Simulation summary

With DFT-r2SCAN, we obtain for a Ga atom (bonded to 5 O; 3.26 Å from the defect) at interstitial H (charge -1; as a hydroxyl; nearest metals Ga at 2.5 Å, Ga at 2.6 Å, Ga at 2.6 Å, In at 2.8 Å and In at 2.8 Å) in amorphous multicomponent oxide with In, Ga and Zn cations in a mole ratio of 3:2:1 (remark: not checked against measurements; a learned potential made the glass; it may ionize in a larger cell; metals trap two of the electrons, and in HSE06 such forms are almost never as stable as charge +1; includes a lasting rearrangement of the glass; without the cell's charged background, about 0.2 eV higher per unit of positive charge; with the core hole its sign may differ) an initial-state contribution to the Ga 1s binding energy shift from the average over Ga atoms in the defect-free film of 0.24 eV and an initial-state Ga 1s core-level binding energy shift relative to the same atom in the defect-free structure of 0.22 eV.

With DFT-r2SCAN, we obtain for a Ga atom (with a share of the trapped electrons; neighbours O at 1.84, 1.95 and 2.05 Å; nearest metal Zn at 2.45 Å; 1.38 Å from the defect) at an O vacancy (charge 0; the missing O was bonded to 1 Ga and 3 Zn; nearest metals Zn at 1.2 Å, Ga at 1.4 Å, Zn at 3.0 Å, Zn at 3.2 Å and Ga at 3.2 Å) in amorphous In-Ga-Zn oxide (In:Ga:Zn = 1:3:2) (remark: not checked against measurements; a learned potential made the glass; includes a lasting rearrangement of the glass; with the core hole its sign may differ) an initial-state contribution to the Ga 1s binding energy shift from the average over Ga atoms in the defect-free film of -0.23 eV and an initial-state Ga 1s core-level binding energy shift relative to the same atom in the defect-free structure of -0.01 eV.

Calculations on a Ga atom (bonded to 4 O; 3.61 Å from the defect) at interstitial H (charge +1; as a hydroxyl; nearest metals Ga at 2.3 Å, Zn at 2.6 Å, Zn at 2.6 Å, Ga at 3.0 Å and Zn at 3.3 Å) in amorphous gallium zinc oxide with an atomic Ga:Zn ratio of 2:1 with DFT-r2SCAN (remark: not checked against measurements; a learned potential made the glass; without the cell's charged background, about 0.2 eV higher per unit of positive charge; with the core hole its sign may differ) yield an initial-state contribution to the Ga 1s binding energy shift from the average over Ga atoms in the defect-free film of -0.08 eV and an initial-state Ga 1s core-level binding energy shift relative to the same atom in the defect-free structure of -0.07 eV.